HSE predicts that tetragonal TiB4O8 [I-42m, tetragonal] has a volume of 15.4 A^3/atom.
r2SCAN+rVV10 predicts that monoclinic BiAc3Se3 [C2, monoclinic] has a volume of 31.4 A^3/atom.